DFT results

When Nb4Pt (space group Fmmm) is calculated with PBEsol, the mean atomic volume is 17.0 Å³ per atom.

We ran HSE06 on SrIrIn2 (space group Cmcm) and found that its formation energy per atom is -0.49 eV/atom.